formula	symmetry	case	functional	remark	calculated Eg [eV]	experimental value
orthorhombic titanium monotelluride	Pnma, orthorhombic	-	HISS+SOC	-	0.0	-
Ir2Cr	-	film, in (001) orientation,, ~8 Å thick ({0001} of the parent hexagonal lattice), outermost Ir replaced by Pd	PBEsol	-	0.0	-
tetragonal AuAg3Zr8Hf4	I4/mmm, tetragonal	-	SCAN+rVV10	-	0.0	-
CsRbVF2Br4	I-4m2	-	r2SCAN	-	1.2	-
tetragonal Pu2AsP	P4/mmm, tetragonal	-	HSE06	-	0.0	-
Pb2GeTe2Se	C2/c	-	WC	-	0.3	-
hexagonal Zn2CuY3Mg3 (10-10)	P-62m, hexagonal	slab thickness = 19.2 Å	HSE06	-	0.0	-
orthorhombic SnHfS3Se	Imm2, orthorhombic	-	PBEsol	doubtful: the gap is so narrow that the bands may be crossed or inverted	0.0	-
ZnCdSi2As4	C2	-	GLLB-SC	-	1.5	-
monoclinic Sn2SiSeS3	Cm, monoclinic	-	HSE06	-	1.4	-
tetragonal Al5NiCo2 (1 0 0)	I4mm, tetragonal	slab thickness = 4.0 Å	HSE06	-	0.0	-
orthorhombic PdCs2Sb2 (0 1 0)	Cmcm, orthorhombic	slab thickness = 22.6 Å	HSE06	-	1.3	-
orthorhombic SrN6 (0 1 0)	Fddd, orthorhombic	slab thickness = 8.6 Å	PBEsol	-	3.4	-
Zr3SiO	Cmcm	-	HSE12s	-	0.0	-
L12 InPt3 (3 1 1)	-	slab thickness = 7.2 Å	HSE06	-	0.0	bulk InPt3 (Cu3Au type, Pm-3m): band gap 0 eV (a metal, no gap)
trigonal Ni4Sr2GeSi	P-3m1, trigonal	-	HISS	-	0.0	-
tetragonal Ca4Sb2N (1 0 0)	I4/mmm, tetragonal	slab thickness = 11.8 Å	HSE06	-	0.0	-
monoclinic Pt2SnTiSe8	Cm, monoclinic	freestanding sheet, N = 3 layers	rVV10	-	0.2	-
orthorhombic PtHfGe (0 0 1)	Pnma, orthorhombic	slab thickness = 11.5 Å	r2SCAN	-	0.0	-
rhombohedral ZrLa2CaO6	R-3, rhombohedral	-	HSE06	-	5.9	-
β-BiFeO3	Pnma	(100) surface, 11.1 Å film	HSE06	not the ground state	2.2	-
rhombohedral AgK2Cs3Sb2 (11-20)	R-3m, rhombohedral	slab thickness = 9.3 Å	HSE06	-	0.6	-
orthorhombic PdBaS2	Cmcm, orthorhombic	-	HSE06	-	1.3	-
tetragonal NiRu4Zr5	P4/mmm, tetragonal	-	HISS	-	0.0	-
HfVS2Se2	Cm	sheet, 2 layers	HSE06+D3(BJ)	-	0.0	-
orthorhombic Ni2Ti2GeSi	Pmc2_1, orthorhombic	-	HSE06	-	0.0	-
trigonal Sc2YS3 (10-10)	P-3m1, trigonal	slab thickness = 6.4 Å	HSE06	-	0.0	-
TaPt5	Cmmm	(010) surface, 11.8 Å film	HSE12	-	0.0	-
orthorhombic SnTi5	Cmmm, orthorhombic	-	SOGGA	-	0.0	-
cotunnite (lead dichloride)	Pnma, orthorhombic	(1 1 0) surface, slab thickness = 5.4 Å	HSE06	-	4.7	bulk PbCl2 (orthorhombic, Pnma): band gap 4.88 eV (298 K)
trigonal IrRu2Sc3 (10-10)	P-3m1, trigonal	slab thickness = 3.9 Å	HSEsol	-	0.0	-
tetragonal ScY2Te2 (1 0 0)	P4/mbm, tetragonal	slab thickness = 12.0 Å	r2SCAN	-	0.0	-